DFT results

Q: What does rev-vdW-DF2 give for the reaction Ir(C2H4)2Cp(g) + 9 HCOOH(g) → Ir(s) + 18 CO(g) + 31/2 H2(g) (remark: this method missed its lab check, putting depositions too far uphill)?
A: The reaction energy from total electronic energies is 21.03 eV, the reaction free energy at 200 °C with each gas at 1 bar is 1.66 eV, the reaction free energy at 300 °C with each gas at 1 bar is -1.56 eV and the reaction free energy at 400 °C with each gas at 1 bar is -4.80 eV.

Task: estimate the rev-vdW-DF2 result for the reaction 1/2 [RhCl(CO)2]2(g) → Rh(s) + 2 CO(g) + Cl(g) (remark: this method missed its lab check, putting depositions too far uphill).
Answer: reaction energy from total electronic energies 3.87 eV, reaction free energy at 200 °C with each gas at 1 bar 2.19 eV, reaction free energy at 300 °C with each gas at 1 bar 1.87 eV and reaction free energy at 400 °C with each gas at 1 bar 1.55 eV

Q: What does optB88-vdW//rev-vdW-DF2 give for the reaction Mo((CH3)3CN)2(N(CH3)2)2(g) + 9 H2(g) → Mo(s) + 2 N2(g) + 12 CH4(g) (remark: this method missed its lab check, putting depositions too far uphill)?
A: The reaction energy from total electronic energies is -7.03 eV, the reaction free energy at 200 °C with each gas at 1 bar is -9.54 eV, the reaction free energy at 300 °C with each gas at 1 bar is -10.22 eV and the reaction free energy at 400 °C with each gas at 1 bar is -10.85 eV.

Q: What does optB88-vdW//rev-vdW-DF2 give for the reaction Ni(Me-amd)2(g) + 5 AlH3(N(CH3)3)(g) → NiAl3(s) + 2 AlH2(Me-amd)(g) + 5 N(CH3)3(g) + 11/2 H2(g) (Me-amd: N,N'-dimethylacetamidinate) (remark: this method missed its lab check, putting depositions too far uphill)?
A: The reaction energy from total electronic energies is -3.13 eV, the reaction free energy at 200 °C with each gas at 1 bar is -7.36 eV, the reaction free energy at 300 °C with each gas at 1 bar is -8.17 eV and the reaction free energy at 400 °C with each gas at 1 bar is -8.99 eV.

Q: What does RPBE//rev-vdW-DF2 give for the reaction Ti(C6H6)2(g) + Al(CH3)3(g) + 39/2 H2(g) → TiAl(s) + 15 CH4(g) (remark: this method missed its lab check, putting depositions too far uphill)?
A: The reaction energy from total electronic energies is -17.35 eV, the reaction free energy at 200 °C with each gas at 1 bar is -11.04 eV, the reaction free energy at 300 °C with each gas at 1 bar is -10.35 eV and the reaction free energy at 400 °C with each gas at 1 bar is -9.59 eV.

Task: estimate the optB88-vdW//rev-vdW-DF2 result for the reaction 3 Ir(C2H4)2Cp(g) + 5 SiH3CH3(g) → Ir3Si5(s) + 3 CpH(g) + 17/2 C2H4(g) + 17/2 H2(g) (remark: this method missed its lab check, putting depositions too far uphill).
Answer: reaction energy from total electronic energies -1.03 eV, reaction free energy at 200 °C with each gas at 1 bar -9.18 eV, reaction free energy at 300 °C with each gas at 1 bar -10.70 eV and reaction free energy at 400 °C with each gas at 1 bar -12.21 eV

Q: What does rev-vdW-DF2 give for the reaction WCl5(g) + 3/2 Si3H8(g) → WSi2(s) + 5/2 SiCl2(g) + 6 H2(g) (remark: this method missed its lab check, putting depositions too far uphill)?
A: The reaction energy from total electronic energies is -1.39 eV, the reaction free energy at 200 °C with each gas at 1 bar is -4.93 eV, the reaction free energy at 300 °C with each gas at 1 bar is -5.58 eV and the reaction free energy at 400 °C with each gas at 1 bar is -6.25 eV.

Q: What does rev-vdW-DF2 give for the reaction Mo(N(CH3)2)4(g) + 2/3 Si3H8(g) → MoSi2(s) + 4 CH3NCH2(g) + 14/3 H2(g) (remark: this method missed its lab check, putting depositions too far uphill)?
A: The reaction energy from total electronic energies is 1.31 eV, the reaction free energy at 200 °C with each gas at 1 bar is -3.80 eV, the reaction free energy at 300 °C with each gas at 1 bar is -4.69 eV and the reaction free energy at 400 °C with each gas at 1 bar is -5.60 eV.